HSE06 hybrid DFT gives ScCrFeCoO6 (R3) (remark: doubtful: it includes the strain energy of another functional's geometry) an energy of mixing from Cr2FeCoO6 and Sc2FeCoO6 in the R3 structure of -17.13 meV/atom.